Simulation summary

Calculations on SrMoMnP₂ [I4̄m2] with DFT-r2SCAN yield an ε′(633 nm) of 4.3 and an imaginary relative permittivity (2nk) at 633 nm of 15.

With DFT-r2SCAN, we obtain for Sc₃S₄ [Cmmm] a per-atom electron population of the occupied Sc(3d) states of 1.7, a per-atom electron population of the occupied S(3p) states of 4.8 and a S 3p-band center vs. EF (occupied states) of -4.33 eV.

Calculations on TiPd₄Au [Cmme] with DFT-r2SCAN yield a plasma frequency of 2.82 eV, a r.m.s. Fermi speed of 2.67 ×10⁵ m/s, a λ × ρ0 of 19.5 ×10⁻¹⁶ Ω m², a minimum plasma frequency of 2.03 eV, a largest principal plasma frequency of 3.41 eV and a resistivity–mean free path product along the best axis of 15.2 ×10⁻¹⁶ Ω m².

Calculations on NbV [Pm3̄m] with DFT-r2SCAN yield a magnetic moment per atom of 0.0 μB per atom.

With DFT-r2SCAN, we obtain for YRh₂Ga [R3̄m] a reflectance at 450 nm of 57 %, a reflectance at 550 nm of 62 %, a reflectance at 633 nm of 61 % and a reflectance at 650 nm of 60 %.

Calculations on Nd₂MoO₄(SeO₃)₂ [P1̄] with DFT-r2SCAN yield an energy separation ΔE to the next valence band of 0.00 eV.

Calculations on NiPtTe₃ [R3̄m] with r2SCAN+rVV10 yield a per-atom electron population of the occupied Ni(3d) states of 8.9, a Ni 3d-band center vs. EF (occupied states) of -1.98 eV, a per-atom electron population of the occupied Pt(5d) states of 8.7, a Pt 5d-band center vs. EF (occupied states) of -4.46 eV, a per-atom electron population of the occupied Te(5s) states of 1.9 and a Te 5s-band center vs. EF (occupied states) of -12.03 eV.

Calculations on ScNiPdPt [Pmmm] with DFT-r2SCAN (remark: metallic, and in good metals electrons carry most of the heat) yield a Pugh's ratio B/G of 2.21, a speed of sound (longitudinal) of 4.98 km/s, a shear-wave speed cs of 2.65 km/s, an average elastic wave velocity vm of 2.96 km/s, a TD of 359 K and an amorphous limit of the lattice thermal conductivity of 0.95 W m⁻¹ K⁻¹.